DFT results

FeRuCo4Ga8 in P4/mmm, No. 123 | GGA-PBEsol (remark: doubtful: two programs disagree under PBEsol) | density of states within about 0.4 eV of the Fermi energy 0.505 states/eV per atom | maximum local spin moment 0.340 μB
MgPt3 in Cmmm, No. 65 | optB86b-vdW | density of states within about 0.4 eV of the Fermi energy 0.669 states/eV per atom
Ru4Zn2GaGe in P4/mmm, No. 123, Ge-site Al, 1-in-4 replacement | GGA-PBEsol | density of states within about 0.4 eV of the Fermi energy 1.013 states/eV per atom
RuIrCo in I4mm, No. 107, neutral Ru antisite on the Ir site, 27-atom supercell | GGA-PBEsol | density of states within about 0.4 eV of the Fermi energy 1.225 states/eV per atom | spin polarization around the Fermi energy -3.85 %
Si5C in Cmc21, No. 36, neutral Si monovacancy (site 5 of 5), 60-atom supercell | HSE (remark: doubtful: the average over energy may be far from the value at the Fermi level itself, and can even change the other way) | density of states within about 0.4 eV of the Fermi energy 0.026 states/eV per atom
SnGe2 in Cmcm, No. 63 | MS-B86bl | density of states within about 0.4 eV of the Fermi energy 0.187 states/eV per atom
LaAuAl in Imm2, No. 44, neutral La monovacancy (12-fold site), 24-atom supercell | GGA-PBEsol | density of states within about 0.4 eV of the Fermi energy 0.670 states/eV per atom
Ti6RuCo3Cu2 in P4mm, No. 99, Ru-site Ag, 1-in-4 replacement | GGA-PBEsol | density of states within about 0.4 eV of the Fermi energy 1.113 states/eV per atom | spin polarization around the Fermi energy 1.31 % | maximum local spin moment 0.427 μB
Pd2AgSn in P4/mmm, No. 123, neutral Ag monovacancy, 32-atom supercell | HSEsol | density of states within about 0.4 eV of the Fermi energy 0.371 states/eV per atom
Mg3Zr2 in R-3m, No. 166, Mg-site Cd (next to 9 Mg and 3 Zr), 16.7% Cd doping | DFT-LDA | density of states within about 0.4 eV of the Fermi energy 0.743 states/eV per atom
Hf9In2Al in P4/mmm, No. 123, neutral Al antisite on the In site, 24-atom supercell | HSE | density of states within about 0.4 eV of the Fermi energy 0.668 states/eV per atom
MgRhCuSn in F-43m, No. 216, Sn-site In, 12.5% In doping | GGA-PBEsol | density of states within about 0.4 eV of the Fermi energy 0.416 states/eV per atom
PtNi5Al6 in P4/mmm, No. 123, neutral Al monovacancy (site 2 of 3), 48-atom supercell | r2SCAN+rVV10 | density of states within about 0.4 eV of the Fermi energy 0.406 states/eV per atom
Y3Ir2RhZn3 in P-62m, No. 189, Ir-site Pd, 16.7% Pd doping | GGA-PBEsol | density of states within about 0.4 eV of the Fermi energy 0.522 states/eV per atom
Sr2Pt4NiGe3 in P-4m2, neutral Sr interstitial, 30-atom cell | HSE | density of states within about 0.4 eV of the Fermi energy 0.375 states/eV per atom
WMo5Al2 in P-4m2, No. 115, neutral Mo antisite on the Al site, 32-atom supercell | MS0 | density of states within about 0.4 eV of the Fermi energy 0.505 states/eV per atom
MnAu8Cu2 in C2/m | HSE | density of states within about 0.4 eV of the Fermi energy 0.239 states/eV per atom | spin polarization around the Fermi energy -2.30 % | maximum local spin moment 4.493 μB
AgNbSeS2 in Cmc21, No. 36 | SG4 | density of states within about 0.4 eV of the Fermi energy 0.140 states/eV per atom
Nb2PtSi2 in C2/m | HSE12 | density of states within about 0.4 eV of the Fermi energy 0.217 states/eV per atom
IrAl3 in P63/mmc, No. 194, Ir-site Cd, 5.56% Cd doping | HSE (remark: doubtful: the cells may differ in a second way, such as a distortion that only some of them made, so their differences needn't come from the stated change) | density of states within about 0.4 eV of the Fermi energy 0.131 states/eV per atom
Ra2CuPoO6 in Fm-3m, No. 225, Po-site Br, 1-in-4 replacement | HSE | density of states within about 0.4 eV of the Fermi energy 0.116 states/eV per atom
Au4In10Bi in P-1, No. 2 | r2SCAN+SOC | density of states within about 0.4 eV of the Fermi energy 0.341 states/eV per atom
LaPd7 in Fm-3m, No. 225, neutral La monovacancy, 32-atom supercell | r2SCAN+SOC (remark: doubtful) | density of states within about 0.4 eV of the Fermi energy 1.135 states/eV per atom
BaIr2 in P4332, No. 212, neutral Ir monovacancy, 24-atom supercell | MS-B86bl (remark: doubtful: the cell's symmetry or starting geometry may have kept it from a lower structure) | density of states within about 0.4 eV of the Fermi energy 0.710 states/eV per atom